DFT results

Zr3RuRh2 in P-3m1, Sc dopant on a Zr site (ScZr) (next to 5 Rh and 3 Ru), 1/18 substitution
functional: r2SCAN
unit-cell edge length a: 4.629 Å
cell length c: 5.655 Å
average bond length at the dopant site (8 nearest neighbors): 2.840 Å
change in cell volume per atom: -0.294 %

SrZrPd2 (110) surface in P4/mmm, film 9.6 angstroms in thickness
functional: r2SCAN
mean distance to the closest neighbouring atom: 2.817 Å
geometric slab thickness excluding atomic radii: 8.315 Å
shortest interatomic contact: 2.654 Å

RhPoAt in C2/m
functional: rVV10
volume per atom: 30.5 Å³ per atom

Ca2Pd2Si in Fdd2, neutral Si vacancy, 30-atom cell
functional: HSE06
density of electronic states g(E) within roughly 0.4 eV on either side of the Fermi level: 0.284 states/eV per atom

TiRhGe in P6_3/mmc
functional: PET-OMAD-S (machine-learned potential)
heat of formation: -0.79 eV per atom

cobalt disulphide (CoS2) in Pa-3, neutral Co vacancy (VCo), supercell size: 24 atoms
functional: PBEsol
density of electronic states g(E) within roughly 0.4 eV on either side of the Fermi level: 0.580 states/eV per atom
DOS spin polarization near E_F: 14.64 %
net magnetic moment of the simulation cell (spin only): 3.247 μ_B
highest spin moment of any atom: 0.545 μ_B

Ti4CO5 in C2/m, (100) surface, 18.3 Å film
functional: r2SCAN
specific surface energy: 0.81 J/m²

Ga4AlP5 in R3m, neutral Ga vacancy (VGa) (site 1 of 4), supercell size: 40 atoms
functional: r2SCAN
mean radial displacement of the defect's first coordination shell (positive outward): -0.016 Å
largest displacement of a host atom: 0.042 Å

Au2CuSn4 (110) surface in C2/m, film 11.6 angstroms in thickness
functional: GAM
E_vac − E_F: 4.05 eV

SnCd3TeSe3 in Fmm2
functional: r2SCAN
volume per atom: 25.3 Å³ per atom

Ti2WIn in P4/mmm, neutral W-on-Ti antisite, 32-atom cell, from the pure elements
functional: PET-OMat-S (machine-learned potential)
defect formation enthalpy ΔH_f: 0.90 eV

UCuSb2 (100) surface in P4/nmm, film 12.9 angstroms in thickness
functional: PBEsol
E_vac − E_F: 4.04 eV